Calculated properties

Q: What does rMS-RPBEl give for Fe2Sb2O7 (C2/m, No. 12) (remark: not the ground state)?
A: The total magnetic moment per atom is 0.75 Bohr magnetons per atom.

Q: What does WC give for Cu4Ni5CoLa2 (Cmmm, No. 65)?
A: The total magnetic moment per atom is 0.14 Bohr magnetons per atom.

Task: estimate the HISS result for Pt2FeTi (Fmmm, No. 69).
Answer: total magnetic moment per atom 0.86 Bohr magnetons per atom

Task: estimate the PBEsol result for VHf3CN3 (Pmmm, No. 47) (using the Hf3TiCN3 cell parameters) (remark: doubtful).
Answer: total magnetic moment per atom 0.19 Bohr magnetons per atom

Task: estimate the HSE06 result for FeNb2Ta2 (I4/mmm, No. 139).
Answer: total magnetic moment per atom 0.18 Bohr magnetons per atom

Q: What does r2SCAN give for FeCN2 (R-3m, No. 166)?
A: The total magnetic moment per atom is 0.00 Bohr magnetons per atom.

Q: What does rev-vdW-DF2+SOC give for SnMnSr (P4/nmm, No. 129) (remark: not the ground state)?
A: The total magnetic moment per atom is 1.26 Bohr magnetons per atom.

Q: What does HISS give for Gd2BaO3 (C2/m, No. 12)?
A: The total magnetic moment per atom is 0.00 Bohr magnetons per atom.

Q: What does SCAN+rVV10 give for Ba2FeLi (R3m)?
A: The total magnetic moment per atom is 0.00 Bohr magnetons per atom.

Q: What does PBEsol+SOC give for ordered Ta0.5Nb1.5Mn (Fmm2, No. 42)?
A: The total magnetic moment per atom is 0.26 Bohr magnetons per atom.

Task: estimate the r2SCAN result for PdVSi (P6_3/mmc, No. 194).
Answer: total magnetic moment per atom 0.76 Bohr magnetons per atom

Q: What does PBEsol give for Mn2SrBa2O8 (R-3m, No. 166)?
A: The total magnetic moment per atom is 0.31 Bohr magnetons per atom.

Q: What does rev-vdW-DF2 give for TaFeBa2O6 (Fm-3m, No. 225) (remark: not the ground state)?
A: The total magnetic moment per atom is 0.50 Bohr magnetons per atom.

Q: What does WC give for NiMn (P4/mmm, No. 123) (using the MnCu cell parameters)?
A: The total magnetic moment per atom is 0.00 Bohr magnetons per atom.

As measured, CoNi3 (Fm-3m) has a saturation moment per atom of 0.9 μB (extrapolated to 0 K and infinite field, magnetic induction).
Q: What does PBEsol+SOC give for L12 CoNi3?
A: The total magnetic moment per atom is 0.90 Bohr magnetons per atom.

Q: What does optB88-vdW give for Al2PdCuZr2 (C2/m, No. 12) (remark: doubtful: a missing or small moment may come from starting with too little spin, or none)?
A: The total magnetic moment per atom is 0.00 Bohr magnetons per atom.

Q: What does HSEsol give for HfCrAs2 (P-3m1, No. 164) ((0001) biaxial strain, ε = +2%)?
A: The total magnetic moment per atom is 0.00 Bohr magnetons per atom.

Task: estimate the PBEsol result for double perovskite CoFeLa2O6 (R-3, No. 148).
Answer: total magnetic moment per atom 0.50 Bohr magnetons per atom

Q: What does optB86b-vdW give for ZnCoZrSc (P4mm, No. 99)?
A: The total magnetic moment per atom is 0.14 Bohr magnetons per atom.

Task: estimate the PBEsol+SOC result for MnFe2Pt3 (P4/mmm) (remark: not the ground state).
Answer: total magnetic moment per atom 1.80 Bohr magnetons per atom

Q: What does r2SCAN give for AlInTiY (P4mm, No. 99) (remark: not the ground state)?
A: The total magnetic moment per atom is 0.26 Bohr magnetons per atom.

Task: estimate the PBEsol result for Al2CuNi3 (P3m1, No. 156).
Answer: total magnetic moment per atom 0.04 Bohr magnetons per atom

Q: What does LDA give for CrBa2TeO6 (Fm-3m, No. 225)?
A: The total magnetic moment per atom is 0.35 Bohr magnetons per atom.

Task: estimate the r2SCAN+D3(BJ) result for Ta2Fe2TeSe5 (Pm, No. 6) (remark: not the ground state).
Answer: total magnetic moment per atom 0.58 Bohr magnetons per atom